Simulation summary

* clean α-Al₂O₃(0001) surface, surface Al atom (bonded to 3 O, and to F of the adsorbate; 0.2 Å above the adsorbate-free surface's top heavy atom) beside intact adsorbed CH2F2, at a coverage of 0.73/nm²: HSE06 ΔSCF on r2SCAN+rVV10 geometries (remark: its lab check passed, but had no case like this; its calibration, in a metal, may not carry over) Al 2p3/2 binding energy (referenced to the vacuum level of the adsorbate-free surface, calibrated to one measured line) 78.91 eV
* AlN(0001), with three F for every four top Al atoms, surface Al atom (bonded to 3 N, and to C of the adsorbate; 1.6 Å below the adsorbate-free surface's top heavy atom) beside reacted InMe3 (split into C2H6In (on Al and F) and CH3 (on Al)), coverage 1.00 per nm²: PBEsol ΔSCF on r2SCAN+rVV10 geometries (remark: its lab check passed, but had no case like this; the slab has an unscreened polarization field; the slab's own field lowers the top's lines by roughly 0.55 eV against the substrate's; its calibration, in a metal, may not carry over; other products may be lower) Al 2p3/2 binding energy (referenced to the vacuum level of the adsorbate-free surface, calibrated to one measured line) 79.03 eV